Computed values

| formula | symmetry | case | functional | remark | ²⁹Si isotropic hf coupling (Axx + Ayy + Azz)/3 [MHz] | anisotropic HF interaction constant b for ²⁹Si (defined by A∥ = a + 2b) [MHz] |
|---|---|---|---|---|---|---|
| 4H-SiC | P63mc | C on Si's site next to Si on C's site, 4H polytype, charge +1, spin 1/2, on the hexagonal site of C and the quasi-cubic site of Si, about Cs symmetry, nucleus: Si with 3 C at 1.86 to 1.87 Å and 1 Si at 2.21 Å, 2.21 Å from the atom with the most spin | r2SCAN on HSE06 geometries | the isotropic part lacks core polarization | 11.2 | 0.75 |
| silicon (Si) | - | copper interstitial (Cuᵢ), charge 0, spin 1/2, about Td symmetry, nucleus: Si with 4 Si at 2.36 to 2.39 Å and 1 Cu at 2.42 Å, 2.42 Å from the atom with the most spin, mean of 4 alike | PBEsol on HSE06 geometries | probably depends on the cell's size; the isotropic part lacks core polarization | -27.3 | 0.07 |
| Si2N2O | Cmc21 | C on N's site next to N on O's site, charge +1, spin 1/2, about C1 symmetry, nucleus: Si with 1 O at 1.64 Å, 2 N at 1.70 to 1.71 Å and 1 C at 2.02 Å, 3.15 Å from the atom with the most spin | PBEsol on HSE06 geometries | the isotropic part lacks core polarization | -72.1 | -9.13 |
| beta-Si3N4 | P63/m | Ge on Si's site next to P on Si's site, charge 0, spin 1/2, about C1 symmetry, nucleus: Si with 4 N at 1.66 to 1.74 Å, 2.99 Å from the atom with the most spin | DD-PBE0 on HSE06 geometries | this charge is never the stable one; the isotropic part lacks core polarization | -42.0 | -3.99 |